{"formula": "W₂Pt", "sg": "Fm3̄m", "case": "constrained to the W₂Ni lattice", "xc": "SevenNet-l3i5 (machine-learned potential)", "remark": "without LO-TO splitting", "highest-frequency Γ mode without LO–TO splitting [cm-1]": 212}
{"formula": "V2SiN2S2", "sg": "P-6m2", "xc": "MACE-MPA-0 (machine-learned potential)", "remark": "without LO-TO splitting", "highest-frequency Γ mode without LO–TO splitting [cm-1]": 639}